First-principles data

When Co3Au3Sn2 (#187) is calculated with PET-OMat-S (machine-learned potential), the E_f is 0.18 eV per atom. We ran r²SCAN on NaRb3H4 (Fmm2) and found that its E_f is -0.23 eV per atom. We ran r²SCAN on BaAl2HfO6 (#123) (remark: doubtful: it includes the strain energy of another functional's geometry) and found that its E_f is -3.17 eV per atom. We ran PBE+U on AgNiPO4 (#62) and found that its E_f is -1.80 eV per atom. We ran GGA-PBE on TaAlN2 (#174) and found that its E_f is -0.75 eV per atom. We ran PW91 on C7Si (#156) (remark: doubtful: it includes the strain energy of another functional's geometry) and found that its E_f is 0.36 eV per atom. We ran SevenNet-0 (machine-learned potential) on GaScO3 (R3c) and found that its E_f is -2.69 eV per atom. We ran r²SCAN on Ga3SbSe3Te3 (Cm) (remark: doubtful: it includes the strain energy of another functional's geometry) and found that its E_f is -0.35 eV per atom.